Simulation summary

near-interface arsenic vacancy at the Al2O3/In0.5Ga0.5As(001) interface with cation termination, site bound to 2 Ga and 2 In in In0.5Ga0.5As, 4.8 Å from interface 2, where its lower cation-terminated (001) face meets Al2O3; HISS (remark: one site in one model; one charge is only metastable; includes a wider rearrangement of the stack; the same calculation in HSE06 missed its lab check); thermodynamic charge transition level ε(-1/-2) referenced to the In0.5Ga0.5As valence band maximum: 1.37 eV